Calculated properties

- trigonal Cu3PtNiCo (space group #156), m/n superlattice, m = 1, n = 1: MACE-MPA-0 (machine-learned potential) G_Hill 63.80 GPa, Young's modulus E in the Hill approximation 169.7 GPa, C11 290.5 GPa, C12 129.7 GPa, C13 94.51 GPa, C33 282.7 GPa
- monoclinic AlScGa2As4 (space group #6), m/n superlattice, m = 1, n = 1: mBJ (remark: doubtful) reciprocal of the direction-averaged inverse hole effective mass 0.437 m_e